Crystal & Space group & Method & Modulus of rigidity [GPa] & E-modulus [GPa] & Transverse contraction ratio & Theoretical density [g/cm³] & Bulk modulus (K) [GPa] & Universal anisotropy factor AU \\
\hline
AgZn4Sn & F-43m & r2SCAN & 7.3 & 21.3 & 0.45 & 7.99 & 77.0 & 3.0 \\